| formula | case | method | remark | result |
|---|---|---|---|---|
| amorphous Ga-Zn mixed oxide with a molar Ga-to-Zn ratio of 5:1 | Ga atom (bonded to 5 O; 3.07 Å from the defect) at interstitial H (charge +1; as a hydroxyl; nearest metals Ga at 2.4 Å, Ga at 2.4 Å, Ga at 2.8 Å, Ga at 3.0 Å and Ga at 3.1 Å) | LAK on r2SCAN geometries | such values missed their lab check; a learned potential made the glass | ⁷¹Ga quadrupolar coupling constant C_Q 8.7 MHz |
| amorphous 1:4:1 indium-gallium-zinc oxide | Ga atom (bonded to 4 O; 3.73 Å from the defect) at an O vacancy (charge +2; the missing O was bonded to 1 In, 2 Ga and 1 Zn; nearest metals Ga at 1.9 Å, Zn at 2.2 Å, In at 2.3 Å, Ga at 2.4 Å and Ga at 3.5 Å) | r²SCAN | such values missed their lab check; a learned potential made the glass; includes a lasting rearrangement of the glass | ⁷¹Ga quadrupolar coupling constant C_Q -19.0 MHz; electric-field-gradient (EFG) asymmetry η 0.84 |
| amorphous In-Ga mixed oxide with a molar In-to-Ga ratio of 1:1 | Ga atom (bonded to 4 O; 2.87 Å from the defect) at interstitial H (charge +1; as a hydroxyl; nearest metals In at 2.5 Å, Ga at 2.7 Å, In at 2.7 Å, In at 2.8 Å and Ga at 2.9 Å) | HSE06 on r2SCAN geometries | such values missed their lab check; a learned potential made the glass | ⁷¹Ga quadrupolar coupling constant C_Q 23.8 MHz |
| amorphous In-Ga mixed oxide with a molar In-to-Ga ratio of 1:2 | Ga atom (bonded to 5 O at 1.84 to 2.02 Å), defect-free, quenched sample 5 | HSE06 on r2SCAN geometries | such values missed their lab check; a learned potential made the glass | ⁷¹Ga quadrupolar coupling constant C_Q -9.5 MHz |
| amorphous In-Ga oxide (In:Ga = 2:1) | Ga atom (with a share of the trapped electrons; neighbours O at 1.96, 2.00, 2.02 and 2.02 Å; nearest metal In at 2.77 Å; 1.91 Å from the defect) at an O vacancy holding one H (charge -1; as H on metal; the missing O was bonded to 1 In and 2 Ga; nearest metals In at 1.7 Å, Ga at 1.9 Å, Ga at 2.4 Å, In at 3.2 Å and Ga at 3.4 Å) | r²SCAN | such values missed their lab check; a learned potential made the glass; it may ionize in a larger cell; metals trap two of the electrons, and in HSE06 such forms are almost never as stable as charge +1 | ⁷¹Ga quadrupolar coupling constant C_Q 10.7 MHz; electric-field-gradient (EFG) asymmetry η 0.28 |
| amorphous In-Ga oxide (In:Ga = 1:5) | Ga atom (bonded to 4 O; 3.61 Å from the defect) at an O vacancy (charge +2; the missing O was bonded to 1 In and 2 Ga; nearest metals Ga at 2.1 Å, Ga at 2.4 Å, In at 2.5 Å, Ga at 3.6 Å and Ga at 3.6 Å) | r²SCAN | such values missed their lab check; a learned potential made the glass; includes a lasting rearrangement of the glass | ⁷¹Ga quadrupolar coupling constant C_Q -21.6 MHz; electric-field-gradient (EFG) asymmetry η 0.82 |
| amorphous Ga2O3 | Ga atom (bonded to 5 O at 1.90 to 2.10 Å), defect-free, quenched sample 7 | HSE06 on r2SCAN geometries | such values missed their lab check; a learned potential made the glass | ⁷¹Ga quadrupolar coupling constant C_Q 19.4 MHz |
| a-InGaZnO4 model prepared by cooling at 270 K/ps | Ga atom (bonded to 5 O; 3.51 Å from the defect) at an O vacancy with one H 3.5 Å away (charge -1; as H on metal; the missing O was bonded to 1 In and 3 Zn; the metals nearest to the vacant site are In at 1.6 Å, In at 1.8 Å, Zn at 2.0 Å, Zn at 3.6 Å and In at 3.9 Å) | r²SCAN | such values missed their lab check; a learned potential made the glass; metals trap two of the electrons, and in HSE06 such forms are almost never as stable as charge +1; includes a lasting rearrangement of the glass | ⁷¹Ga quadrupolar coupling constant C_Q -17.2 MHz; electric-field-gradient (EFG) asymmetry η 0.72 |
| amorphous In-Ga-Zn oxide (In:Ga:Zn = 1:2:1) | Ga atom (bonded to 4 O; 3.98 Å from the defect) at an O vacancy holding one H (charge -1; as H on metal; the missing O was bonded to 1 In and 2 Ga; nearest metals Ga at 1.9 Å, In at 2.0 Å, Ga at 2.5 Å, Zn at 2.7 Å and In at 3.1 Å) | r²SCAN | such values missed their lab check; a learned potential made the glass; metals trap two of the electrons, and in HSE06 such forms are almost never as stable as charge +1; includes a lasting rearrangement of the glass | ⁷¹Ga quadrupolar coupling constant C_Q -11.9 MHz; electric-field-gradient (EFG) asymmetry η 0.84 |
| amorphous Ga-Zn oxide (Ga:Zn = 1:1) | Ga atom (bonded to 4 O; 3.21 Å from the defect) at an O vacancy (charge +2; the missing O was bonded to 2 Ga and 2 Zn; nearest metals Ga at 2.2 Å, Zn at 2.4 Å, Zn at 2.5 Å, Ga at 2.6 Å and Ga at 3.2 Å) | r²SCAN | such values missed their lab check; a learned potential made the glass | ⁷¹Ga quadrupolar coupling constant C_Q 13.1 MHz; electric-field-gradient (EFG) asymmetry η 0.82 |
| amorphous 1:1:2 indium-gallium-zinc oxide | Ga atom (bonded to 4 O; 3.42 Å from the defect) at interstitial H (charge -1; as H on metal; nearest metals Zn at 1.6 Å, In at 1.9 Å, Ga at 2.5 Å, Ga at 3.0 Å and Ga at 3.4 Å) | LAK on r2SCAN geometries | such values missed their lab check; a learned potential made the glass; usually not the lowest form at this charge; includes a lasting rearrangement of the glass; the sign means little, as η is near 1 | ⁷¹Ga quadrupolar coupling constant C_Q 10.3 MHz |
| amorphous 1:3:6 indium-gallium-zinc oxide | Ga atom (with a share of the trapped electrons; neighbours O at 1.87, 1.89 and 2.01 Å; nearest metal Zn at 2.66 Å; 1.46 Å from the defect) at an O vacancy with one H 2.3 Å away (charge -1; as H on metal; the missing O was bonded to 1 Ga and 3 Zn; the metals nearest to the vacant site are Ga at 1.5 Å, Zn at 1.7 Å, Zn at 1.7 Å, Zn at 2.6 Å and In at 3.4 Å) | LAK on r2SCAN geometries | such values missed their lab check; a learned potential made the glass; metals trap two of the electrons, and in HSE06 such forms are almost never as stable as charge +1 | ⁷¹Ga quadrupolar coupling constant C_Q -21.9 MHz; electric-field-gradient (EFG) asymmetry η 0.67 |
| amorphous 2:3:1 indium-gallium-zinc oxide | Ga atom (bonded to 4 O; 3.82 Å from the defect) at an O vacancy (charge 0; the missing O was bonded to 2 Ga and 1 Zn; nearest metals Ga at 1.6 Å, Ga at 1.7 Å, Zn at 2.7 Å, Ga at 3.4 Å and Zn at 3.5 Å) | HSE06 on r2SCAN geometries | such values missed their lab check; a learned potential made the glass | ⁷¹Ga quadrupolar coupling constant C_Q 12.6 MHz |
| amorphous 3:1:1 indium-gallium-zinc oxide | Ga atom (neighbours O at 1.86, 1.96, 1.97 and 2.31 Å; H at 1.55 Å; nearest metal Zn at 2.84 Å; 1.55 Å from the defect) at an O vacancy holding two H (charge 0; as two H on metals; the missing O was bonded to 1 In and 2 Ga; nearest metals Ga at 2.0 Å, Ga at 2.2 Å, In at 2.7 Å, In at 3.4 Å and In at 3.6 Å) | HSE06 on r2SCAN geometries | such values missed their lab check; a learned potential made the glass | ⁷¹Ga quadrupolar coupling constant C_Q -36.0 MHz; electric-field-gradient (EFG) asymmetry η 0.35 |
| amorphous Ga-Zn mixed oxide with a molar Ga-to-Zn ratio of 1:5 | Ga atom (bonded to 4 O; 3.90 Å from the defect) at interstitial H (charge -1; as a hydroxyl; nearest metals Zn at 2.4 Å, Zn at 2.6 Å, Zn at 2.7 Å, Zn at 2.7 Å and Zn at 2.7 Å) | r²SCAN | such values missed their lab check; a learned potential made the glass; metals trap two of the electrons, and in HSE06 such forms are almost never as stable as charge +1; includes a lasting rearrangement of the glass | ⁷¹Ga quadrupolar coupling constant C_Q -11.4 MHz; electric-field-gradient (EFG) asymmetry η 0.52 |
| amorphous In-Ga-Zn oxide (In:Ga:Zn = 3:2:1) | Ga atom (bonded to 4 O; 3.80 Å from the defect) at an O vacancy (charge 0; the missing O was bonded to 3 In; nearest metals In at 1.7 Å, In at 2.0 Å, In at 2.3 Å, Ga at 3.0 Å and Ga at 3.5 Å) | HSE06 on r2SCAN geometries | such values missed their lab check; a learned potential made the glass | ⁷¹Ga quadrupolar coupling constant C_Q 15.4 MHz |
| amorphous In-Ga-Zn oxide (In:Ga:Zn = 2:1:3) | Ga atom (bonded to 4 O; 3.58 Å from the defect) at an O vacancy (charge 0; the missing O was bonded to 1 Ga and 3 Zn; nearest metals Ga at 1.6 Å, Zn at 1.7 Å, Zn at 1.9 Å, Zn at 2.4 Å and Zn at 3.4 Å) | HSE06 on r2SCAN geometries | such values missed their lab check; a learned potential made the glass | ⁷¹Ga quadrupolar coupling constant C_Q 5.4 MHz |
| amorphous 10:1:1 indium-gallium-zinc oxide | Ga atom (neighbours O at 1.80, 1.83 and 1.86 Å; H at 1.59 Å; nearest metal Ga at 3.03 Å; 1.59 Å from the defect) at an O vacancy holding two H (charge 0; as two H on metals; the missing O was bonded to 2 Ga and 1 Zn; nearest metals Ga at 1.6 Å, Ga at 2.1 Å, Zn at 2.1 Å, Ga at 3.2 Å and In at 3.5 Å) | HSE06 on r2SCAN geometries | such values missed their lab check; a learned potential made the glass; includes a lasting rearrangement of the glass | ⁷¹Ga quadrupolar coupling constant C_Q 9.8 MHz; electric-field-gradient (EFG) asymmetry η 0.84 |
| amorphous Ga-Zn mixed oxide with a molar Ga-to-Zn ratio of 2:1 | Ga atom (bonded to 4 O; to 5 O without the defect; 3.48 Å from the defect) at an O vacancy holding two H (charge +2; as one H on metal and a hydroxyl; the missing O was bonded to 2 Ga and 2 Zn; nearest metals Ga at 1.7 Å, Ga at 2.3 Å, Zn at 2.4 Å, Zn at 2.5 Å and Ga at 3.5 Å) | r²SCAN | such values missed their lab check; a learned potential made the glass | ⁷¹Ga quadrupolar coupling constant C_Q 19.2 MHz; electric-field-gradient (EFG) asymmetry η 0.72 |
| amorphous Ga-Zn mixed oxide with a molar Ga-to-Zn ratio of 1:2 | Ga atom (bonded to 4 O; 3.79 Å from the defect) at an O vacancy (charge 0; the missing O was bonded to 3 Ga; nearest metals Ga at 1.4 Å, Ga at 1.7 Å, Ga at 2.4 Å, Zn at 3.4 Å and Zn at 3.7 Å) | r²SCAN | such values missed their lab check; a learned potential made the glass; includes a lasting rearrangement of the glass | ⁷¹Ga quadrupolar coupling constant C_Q 25.1 MHz; electric-field-gradient (EFG) asymmetry η 0.71 |